Computed values

[HSE06] rhombohedral Sc4Pb3O9 [R3, rhombohedral]: theoretical lowest direct bandgap = 3.384 eV, hole eff. mass (directional harmonic avg.) = 1.171 m₀
[HSE06] trigonal Zn2BeSe2Te [P3m1, trigonal]: theoretical lowest direct bandgap = 2.337 eV, hole eff. mass (directional harmonic avg.) = 0.322 m₀
[HSE06] monoclinic InNaAs [C2/m, monoclinic], -1% biaxial strain in the (001) plane (remark: doubtful): theoretical lowest direct bandgap = 0.833 eV
[PBEsol] orthorhombic ordered YGa0.5In0.5N2 [Cmmm, orthorhombic] (remark: doubtful: the cell's symmetry or starting geometry may have kept it from a lower structure): theoretical lowest direct bandgap = 0.644 eV
[MS-PBEl] orthorhombic GaIn2N3 [Immm, orthorhombic]: theoretical lowest direct bandgap = 0.718 eV
[MS2] orthorhombic ordered K2LiAl0.5Ga0.5P2 [I222, orthorhombic], at 6 GPa: theoretical lowest direct bandgap = 2.394 eV
[HSE12] monoclinic CuAuK4AsP [Cm, monoclinic]: theoretical lowest direct bandgap = 2.057 eV
[GW (G0W0@r²SCAN)] orthorhombic PbSnGe4Si10 [Amm2, orthorhombic]: theoretical lowest direct bandgap = 1.015 eV
[PBEsol] rhombohedral ordered Mg0.2Cd0.4Hg0.4S [R3m, rhombohedral]: theoretical lowest direct bandgap = 0.411 eV
[r²SCAN] triclinic Ca2Se3 [P-1, triclinic], on the lattice of Ba2Se3: theoretical lowest direct bandgap = 1.413 eV
[LDA] rhombohedral ScGaO3 [R3m, rhombohedral]: theoretical lowest direct bandgap = 2.232 eV
[HSE06+D3] monoclinic GaIn5Se6 [Cm, monoclinic], -1% biaxial strain in the (001) plane: theoretical lowest direct bandgap = 1.485 eV, strain energy per atom = 1.660 meV atom⁻¹, average in-plane normal stress (+ tensile, − compressive) = -0.921 GPa
[MS2] tetragonal ordered Ge0.8Sn0.2O [I4, tetragonal]: theoretical lowest direct bandgap = 0.867 eV
[mBEEF] monoclinic NbBiCa2O6 [C2/m, monoclinic], -3% uniaxial strain along [010], other dimensions held: theoretical lowest direct bandgap = 2.344 eV
[RS-DDH] AlAsSe [P21/m]: theoretical lowest direct bandgap = 1.931 eV
[RS-DDH] rhombohedral Li2TeBr6 [R-3, rhombohedral]: theoretical lowest direct bandgap = 3.650 eV